DFT results

Compound; Symmetry; Method; K_0 [GPa]
hexagonal antiperovskite Ba3SbN; -; r²SCAN+rVV10; 31
Ca5Ni9P7; P-6; r²SCAN; 78
Sc3RhSi3; Pnma; r²SCAN; 127
CsSc3Te4; P-3m1; r²SCAN; 42
Ba24Zr5ReO36; P-3; r²SCAN; 84
Dy5Se7; C2/m; r²SCAN+rVV10; 74
Lu3Fe2Ge7; Cmmm; r²SCAN; 93
Bi4Rh3IrS4; R3; r²SCAN; 123
Hf5Si3; P63/mcm; GGA-PBEsol; 149
HfPt8; I4/mmm; r²SCAN; 259
Lu4HfN5; I4/mmm; r²SCAN; 204
NaAgBi; P-6m2; r²SCAN+rVV10; 43